[HISS] interstitial H near the interface of nitrided SiO2 on 4H-SiC(11-20), depth of 3.8 Å in amorphous SiO2 from interface 2, 1 N neighbor(s) in charge state +1, 1 Si neighbor(s) in charge state -1 (remark: one site in one model; a metastable level in HSE06; the same calculation in HSE06 missed its lab check): position of the 0/-1 charge transition level relative to the valence-band maximum of 4H-SiC = 1.58 eV